Simulation summary

Sc3Ge2 (R-3), Ti substituting for Sc (13-fold site), 1 in 18 by BEEF-vdW => average DOS within approximately ±0.4 eV of the Fermi level 0.780 states/eV per atom
MgZn2-type YbOs2 by r2SCAN+SOC => average DOS within approximately ±0.4 eV of the Fermi level 3.176 states/eV per atom
Sc2FeIr5B2 (P4/mbm), gallium substituting for boron (Ga_B), 1/8 substitution by rMS-RPBEl => average DOS within approximately ±0.4 eV of the Fermi level 0.383 states/eV per atom, spin polarisation near the Fermi level -2.18 %, total spin magnetic moment of the cell 16.89 μ_B, largest local magnetic moment (spin contribution) 3.250 μ_B
MnP-type WP, indium substituting for tungsten (In_W), 1/16 substitution by GGA-PBEsol => average DOS within approximately ±0.4 eV of the Fermi level 0.472 states/eV per atom
Ni5ZnP (P4/mmm), carbon substituting for phosphorus (C_P), 1/4 substitution by r²SCAN => average DOS within approximately ±0.4 eV of the Fermi level 0.921 states/eV per atom
AgCu2 (I4/mmm), neutral silver vacancy defect (Vac_Ag), supercell of 27 atoms by WC => average DOS within approximately ±0.4 eV of the Fermi level 0.279 states/eV per atom
Fe3Ir (P4/mmm) by r2SCAN+rVV10 => average DOS within approximately ±0.4 eV of the Fermi level 0.449 states/eV per atom, spin polarisation near the Fermi level -27.09 %, largest local magnetic moment (spin contribution) 3.066 μ_B
In (I4/mmm) by r²SCAN => average DOS within approximately ±0.4 eV of the Fermi level 0.480 states/eV per atom
Nb2CSi (P6_3/mmc), vanadium substituting for niobium, 1/16 substitution by MGGAC => average DOS within approximately ±0.4 eV of the Fermi level 0.372 states/eV per atom
HfTa2Si2 (P4/mbm) by r2SCAN+SOC => average DOS within approximately ±0.4 eV of the Fermi level 0.251 states/eV per atom
NdTlS2 (R-3m) by r²SCAN => average DOS within approximately ±0.4 eV of the Fermi level 0.060 states/eV per atom, spin polarisation near the Fermi level 97.83 %, largest local magnetic moment (spin contribution) 2.738 μ_B
V2MoRu3 (P4/mmm), neutral vanadium-on-ruthenium antisite defect (14-fold site), supercell of 24 atoms by mBEEF => average DOS within approximately ±0.4 eV of the Fermi level 0.796 states/eV per atom
MoAl5 (C2/c), Co substituting for Al (next to 9 Al and 3 Mo), 1 in 30 by GGA-PBEsol => average DOS within approximately ±0.4 eV of the Fermi level 0.292 states/eV per atom, spin polarisation near the Fermi level -18.05 %, total spin magnetic moment of the cell 1.45 μ_B, largest local magnetic moment (spin contribution) 0.964 μ_B
ZrNi2In5 (C2/m), iron substituting for nickel (Fe_Ni), 1/8 substitution by GGA-PBEsol => average DOS within approximately ±0.4 eV of the Fermi level 0.431 states/eV per atom, spin polarisation near the Fermi level -14.56 %, total spin magnetic moment of the cell 1.909 μ_B, largest local magnetic moment (spin contribution) 1.861 μ_B
NbWMo2Si8 (I4/mmm), neutral Si vacancy (next to 1 Mo, 2 Nb, 5 Si and 2 W), 24-atom cell by r²SCAN => average DOS within approximately ±0.4 eV of the Fermi level 0.374 states/eV per atom
W8Mo (I4/mmm) by rev-vdW-DF2 => average DOS within approximately ±0.4 eV of the Fermi level 0.522 states/eV per atom
BaMgAg (I4/mmm), neutral magnesium vacancy defect (Vac_Mg), supercell of 30 atoms by MGGAC => average DOS within approximately ±0.4 eV of the Fermi level 0.748 states/eV per atom
HfPtCd (P21/m) by r²SCAN => average DOS within approximately ±0.4 eV of the Fermi level 0.441 states/eV per atom
ordered Hf0.2Zr0.8N (I4/mmm), niobium substituting for zirconium (Nb_Zr) (site 2 of 2), Nb doping level: 12.5% by GGA-PBEsol => average DOS within approximately ±0.4 eV of the Fermi level 0.340 states/eV per atom
YCu3P2 (P-3m1) by HSE => average DOS within approximately ±0.4 eV of the Fermi level 0.044 states/eV per atom
Nb5Au2 (I4/mmm), neutral oxygen interstitial defect (O_i), supercell of 35 atoms by HSE => average DOS within approximately ±0.4 eV of the Fermi level 0.633 states/eV per atom
IrIn3 (Pnma) by HSEsol => average DOS within approximately ±0.4 eV of the Fermi level 0.302 states/eV per atom
Cu6AsPS4Se4 (Amm2) by SOGGA => average DOS within approximately ±0.4 eV of the Fermi level 0.216 states/eV per atom, ΔH_mix relative to Cu3AsS2Se2 (Fmm2) and Cu3PS2Se2 (Fmm2) 4.441 meV per atom
Ta2RuPt (I4/mmm) by mBEEF => average DOS within approximately ±0.4 eV of the Fermi level 0.709 states/eV per atom
ScPdCuSn (F-43m), silicon substituting for tin (Si_Sn), 1/8 substitution by GGA-PBEsol => average DOS within approximately ±0.4 eV of the Fermi level 0.358 states/eV per atom
Au6MgCu7 (Amm2) by optB88-vdW => average DOS within approximately ±0.4 eV of the Fermi level 0.287 states/eV per atom
TiNb2Ge6 (C222), neutral germanium vacancy defect (Vac_Ge) (next to 5 Ge, 2 Nb and 3 Ti), supercell of 36 atoms by BLYP => average DOS within approximately ±0.4 eV of the Fermi level 0.415 states/eV per atom
Ag3BiSe4 (Pmn2_1) by r2SCAN+SOC => average DOS within approximately ±0.4 eV of the Fermi level 0.491 states/eV per atom
ordered Hf0.5Ti3.5CN (Pmm2), fluorine substituting for nitrogen (F_N) (next to 2 Hf and 4 Ti), 1/6 substitution by TASK => average DOS within approximately ±0.4 eV of the Fermi level 0.480 states/eV per atom
Co4AgSe8 (I-4m2), neutral Se interstitial, 26-atom cell by AM05 => average DOS within approximately ±0.4 eV of the Fermi level 0.574 states/eV per atom
ordered Sc2P0.5As0.5Bi (P2/m) by vdW-DF3-opt1 => average DOS within approximately ±0.4 eV of the Fermi level 0.331 states/eV per atom
Hf2ZrN2 (R3m) by r²SCAN => average DOS within approximately ±0.4 eV of the Fermi level 0.570 states/eV per atom